Compound & Symmetry & experimental value & Method & Result \\
\hline
platinum palladium silicide (PtPdSi) & P4_2/mmc & - & DFT (PBE) & density 11.62 g/cm³; mean distance to the nearest neighbour 2.483 Å \\
ordered Hf0.5Zr0.5MoO4 & C222 & - & DFT (PBEsol) & density 6.109 g/cm³; mean distance to the nearest neighbour 2.020 Å; lattice constant a 5.542 Å; lattice constant b 10.44 Å; lattice constant c 5.542 Å; mean distance from the Mo site to its 6 nearest neighbours 2.027 Å \\
LiSbS2 & R-3m & - & DFT (PBEsol) & density 4.053 g/cm³; mean distance to the nearest neighbour 2.686 Å; lattice constant a 3.845 Å; lattice constant c 18.50 Å; mean distance from the Li site to its 6 nearest neighbours 2.669 Å \\
SnO (tin monoxide) & Pmn2_1 & SnO (tetragonal, P4/nmm): density 6.446 g/cm³ & rev-vdW-DF2 & density 5.873 g/cm³; mean distance to the nearest neighbour 2.149 Å; lattice constant a 3.365 Å; lattice constant b 5.863 Å; lattice constant c 3.861 Å; shortest distance from Sn to another atom 2.149 Å \\